{"compound": "F-43m CdS(111)A on top of R3m Sb2TeSe2(0001)", "method": "r²SCAN+rVV10", "interface dipole [eV]": 0.46}
{"compound": "ZrCo4Al", "space_group": "F-43m", "method": "r2SCAN", "remark": "elastically unstable", "elastic constant (C11) [GPa]": 141, "elastic constant (C12) [GPa]": 177, "elastic constant (C44) [GPa]": 34.7}